DFT results

According to mBEEF, Y3Sc3AsS5 (Cm, no. 8) (remark: doubtful: it includes the strain energy of another functional's geometry) has an energy of mixing from Sc6AsS5 and Y6AsS5 in the C2/m structure of 16.71 meV/atom.